First-principles data

Q: What does DFT-r2SCAN give for indium at the coincidence-lattice interface of molybdenum (110) with the nitrogen-terminated (111) face of TiN (interfacial solute density of one atom per 0.98 nm², 14:13 surface cells in coincidence at 0.8°, TiN side strained by 0.2% and -2.7%) (remark: not checked against measurements; an idealized interface, with no sites tried inside the TiN; the fracture surfaces are metastable)?
A: The solute segregation energy to the free Mo fracture surface relative to a substitutional site in bulk Mo (negative if bound) is -2.61 eV.

Task: estimate the DFT-r2SCAN result for Nb at the coincidence-site interface formed by joining Mo(110) to Ti(0001) (interfacial solute density of one atom per 1.05 nm², 15:14 surface cells in coincidence at 0.4°, titanium layer strained by 1.4% and -0.6%) (remark: not checked against measurements; an idealized interface, with no sites tried inside the Ti; the partner has distorted; may depend strongly on the coverage; the host has moments that may be an artifact).
Answer: E(solute on Ti fracture surface) − E(substitutional solute in bulk Mo) 1.79 eV

Q: What does DFT-r2SCAN give for Cr at the Σ17 (530)[001] symmetric tilt grain boundary in bcc Mo (one solute atom per 0.87 nm²) (remark: not checked against measurements)?
A: The surface segregation energy from a substitutional site in bulk Mo, solute at its most stable site on either fracture surface (negative if bound) is -0.88 eV.